Crystal & Symmetry & Theory & Result \\
\hline
SrCaAu4 & P6/mmm & DFT-r2SCAN & 5d orbital population per Au atom (occupied states) 9.8; occupied Au 5d band centre relative to E$_{F}$ -4.46 eV \\
Zr$_{2}$W$_{3}$Si$_{4}$ (zirconium tungsten silicide) & Pnma, No. 62 & DFT-r2SCAN & 4d orbital population per Zr atom (occupied states) 3.2; occupied Zr 4d band centre relative to E$_{F}$ -3.12 eV; 5d orbital population per W atom (occupied states) 5.3; occupied W 5d band centre relative to E$_{F}$ -3.24 eV; 3p orbital population per Si atom (occupied states) 2.8; occupied Si 3p band centre relative to E$_{F}$ -4.48 eV \\
TaFeCoPt & Pmmm & DFT-r2SCAN & 5d orbital population per Pt atom (occupied states) 8.9; occupied Pt 5d band centre relative to E$_{F}$ -4.81 eV \\
intermetallic RhCu$_{3}$Ga$_{3}$ & P6$_{3}$/m, No. 176 & DFT-r2SCAN & 4p orbital population per Ga atom (occupied states) 2.3; occupied Ga 4p band centre relative to E$_{F}$ -4.42 eV \\
Zr3Pd2PtZn3 & P-62m & DFT-r2SCAN & 4d orbital population per Zr atom (occupied states) 3.2; occupied Zr 4d band centre relative to E$_{F}$ -2.27 eV; 4d orbital population per Pd atom (occupied states) 9.2; occupied Pd 4d band centre relative to E$_{F}$ -4.00 eV; 5d orbital population per Pt atom (occupied states) 9.1; occupied Pt 5d band centre relative to E$_{F}$ -3.69 eV \\
intermetallic BaPt$_{2}$Ga$_{5}$ & Immm, No. 71 & DFT-r2SCAN & 5p orbital population per Ba atom (occupied states) 5.9; occupied Ba 5p band centre relative to E$_{F}$ -13.45 eV; 5d orbital population per Pt atom (occupied states) 8.9; occupied Pt 5d band centre relative to E$_{F}$ -4.01 eV; 4s orbital population per Ga atom (occupied states) 1.2; occupied Ga 4s band centre relative to E$_{F}$ -6.42 eV \\
FeO$_{8}$P$_{2}$Sb & P2$_{1}$/m, No. 11 & r²SCAN+U+rVV10 & 3p orbital population per P atom (occupied states) 1.0; P 3p-band center vs. VBM (occupied states) -5.61 eV; 2p orbital population per O atom (occupied states) 5.0; O 2p-band center vs. VBM (occupied states) -3.49 eV \\
intermetallic CrPd$_{15}$Cu$_{4}$ & P4/mmm, No. 123 & DFT-r2SCAN & 3d orbital population per Cr atom (occupied states) 4.8; occupied Cr 3d band centre relative to E$_{F}$ -1.81 eV; 4d orbital population per Pd atom (occupied states) 9.3; occupied Pd 4d band centre relative to E$_{F}$ -2.70 eV; 3d orbital population per Cu atom (occupied states) 9.8; occupied Cu 3d band centre relative to E$_{F}$ -2.03 eV \\